Cd3Mn3Se4Te2 (space group P3m1, #156), lattice parameters set to Mg3Mn3Se4Te2 values
functional: DFT (PBEsol)
net magnetization: 1.23 μB/atom

Pb3Sn3Se2Te4 (space group C2/m, #12)
functional: r2SCAN meta-GGA
remark: without LO-TO splitting
highest optical phonon frequency at Γ: 125 1/cm

AlHfPd2 (space group P4/mmm, #123)
functional: HSE06 hybrid DFT
calculated energy band gap: 0.00 eV
experiment: AlHfPd2 (L2_1, Fm-3m): band gap = 0 eV (a metal, no gap)

Heusler TiPd2Sn (space group Fm-3m, #225)
functional: LAK
average volume per atom: 17.5 Å^3/atom